1. N27Sc10Ti13 (#12): DFT-r2SCAN formation energy -1.86 eV per atom
2. Co3IrO6 (#206): DFT-r2SCAN (remark: the magnetic order is undecided) net magnetic moment 0.00 μB per atom